- ReK2I6 (#14): r²SCAN+rVV10 occupation n_3p per K atom 6.0, K 3p-band center vs. VBM (occupied states) -13.03 eV, occupation n_5d per Re atom 5.6, Re 5d-band center vs. VBM (occupied states) -2.57 eV, occupation n_5p per I atom 5.4, I 5p-band center vs. VBM (occupied states) -1.65 eV